DFT results

compound; symmetry; system; functional; ⁷⁵As nuclear quadrupole coupling constant [MHz]; Voronoi spin population of the atom [electrons]
zinc blende GaAs; #216; arsenic self-interstitial (As_{i}), charge 0, spin 1/2, about Cs symmetry, nucleus: As with 4 Ga at 2.44 to 2.48 Å, 3.24 Å from the atom with the most spin, mean of 2 alike; DD-PBE0 on HSE06 geometries; 11.2; 0.034